DFT results

ScAlNb₂O₈ (No. 3) by HSE06 (remark: doubtful: it includes the strain energy of another functional's geometry) -> mixing enthalpy with respect to P2/c ScNbO₄ and P2/c AlNbO₄ 22.88 meV atom⁻¹